non-crystalline In-Zn oxide of metal composition In:Zn = 1:2, Zn atom (bonded to 4 O; 2.41 Å from the defect) at interstitial H (charge -1; as a hydroxyl; nearest metals Zn at 2.4 Å, Zn at 2.5 Å, Zn at 2.5 Å, Zn at 2.5 Å and In at 3.1 Å); HSE06 on r2SCAN geometries (remark: such values missed their lab check; a learned potential made the glass; it may ionize in a larger cell; metals trap two of the electrons, and in HSE06 such forms are almost never as stable as charge +1; includes a lasting rearrangement of the glass); C_Q(⁶⁷Zn) -19.6 MHz
non-crystalline Ga-Zn oxide of metal composition Ga:Zn = 1:1, Zn atom (bonded to 4 O; 2.50 Å from the defect) at interstitial H (charge -1; as a hydroxyl; nearest metals Zn at 2.4 Å, Zn at 2.5 Å, Ga at 2.6 Å, Ga at 2.8 Å and Zn at 3.0 Å); HSE06 on r2SCAN geometries (remark: such values missed their lab check; a learned potential made the glass; metals trap two of the electrons; includes a lasting rearrangement of the glass); C_Q(⁶⁷Zn) 34.0 MHz
non-crystalline In-Zn oxide of metal composition In:Zn = 1:5, Zn atom (bonded to 4 O at 1.95 to 2.07 Å), defect-free, quenched sample 5; r2SCAN with semicore states (remark: such values missed their lab check; a learned potential made the glass); C_Q(⁶⁷Zn) 26.7 MHz
non-crystalline Ga-Zn oxide of metal composition Ga:Zn = 1:2, Zn atom (bonded to 3 O; to 4 O without the defect; 1.93 Å from the defect) at an O vacancy holding one H (charge -1; as H on metal; the missing O was bonded to 1 Ga and 3 Zn; nearest metals Zn at 1.7 Å, Ga at 1.9 Å, Zn at 1.9 Å, Zn at 2.0 Å and Zn at 3.5 Å); LAK on r2SCAN geometries (remark: such values missed their lab check; a learned potential made the glass; it may ionize in a larger cell; metals trap two of the electrons, and in HSE06 such forms are almost never as stable as charge +1; the sign means little, as η is near 1); C_Q(⁶⁷Zn) -16.1 MHz
non-crystalline Ga-Zn oxide of metal composition Ga:Zn = 1:5, Zn atom (bonded to 4 O at 1.94 to 2.05 Å), defect-free, quenched sample 3; r2SCAN with semicore states (remark: such values missed their lab check; a learned potential made the glass); C_Q(⁶⁷Zn) -15.3 MHz
non-crystalline Ga-Zn oxide of metal composition Ga:Zn = 5:1, Zn atom (bonded to 4 O; to 6 O without the defect; 2.75 Å from the defect) at an O vacancy holding one H (charge +1; as H on metal; the missing O was bonded to 3 Ga and 1 Zn; nearest metals Ga at 1.7 Å, Ga at 2.1 Å, Ga at 2.3 Å, Zn at 2.8 Å and Ga at 3.5 Å); r²SCAN (remark: such values missed their lab check; a learned potential made the glass); C_Q(⁶⁷Zn) 28.1 MHz; η (EFG) 0.48
amorphous In-Ga-Zn oxide (In:Ga:Zn = 2:1:3), Zn atom (bonded to 5 O; to 4 O without the defect; 2.30 Å from the defect) at interstitial H (charge -1; as a hydroxyl; nearest metals Zn at 2.3 Å, Zn at 2.4 Å, Ga at 2.7 Å, Zn at 2.9 Å and Ga at 3.0 Å); r²SCAN (remark: such values missed their lab check; a learned potential made the glass; it may ionize in a larger cell; metals trap two of the electrons, and in HSE06 such forms are almost never as stable as charge +1); C_Q(⁶⁷Zn) -13.0 MHz; η (EFG) 0.40
amorphous multicomponent oxide with In, Ga and Zn cations in a mole ratio of 2:1:2, Zn atom (bonded to 4 O at 1.92 to 2.04 Å), defect-free, quenched sample 7; r2SCAN with semicore states (remark: such values missed their lab check; a learned potential made the glass); C_Q(⁶⁷Zn) -7.3 MHz
non-crystalline In-Zn oxide of metal composition In:Zn = 1:3, Zn atom (bonded to 4 O at 1.91 to 2.03 Å), defect-free, quenched sample 7; r2SCAN with semicore states (remark: such values missed their lab check; a learned potential made the glass); C_Q(⁶⁷Zn) -15.4 MHz
non-crystalline Ga-Zn oxide of metal composition Ga:Zn = 2:1, Zn atom (bonded to 4 O at 1.94 to 2.00 Å), defect-free, quenched sample 6; r2SCAN with semicore states (remark: such values missed their lab check; a learned potential made the glass); C_Q(⁶⁷Zn) 19.4 MHz
amorphous InGaZnO4, Zn atom (bonded to 4 O; 3.92 Å from the defect) at an O vacancy holding one H (charge -1; as H on metal; the missing O was bonded to 3 In and 1 Zn; nearest metals In at 1.7 Å, Zn at 1.7 Å, In at 2.1 Å, In at 2.5 Å and Ga at 3.6 Å); r²SCAN (remark: such values missed their lab check; a learned potential made the glass; it may ionize in a larger cell; metals trap two of the electrons, and in HSE06 such forms are almost never as stable as charge +1); C_Q(⁶⁷Zn) 19.4 MHz; η (EFG) 0.80
amorphous multicomponent oxide with In, Ga and Zn cations in a mole ratio of 5:1:6, Zn atom (bonded to 4 O at 1.90 to 2.19 Å), defect-free, quenched sample 5; r2SCAN with semicore states (remark: such values missed their lab check; a learned potential made the glass; the sign means little, as η is near 1); C_Q(⁶⁷Zn) -27.2 MHz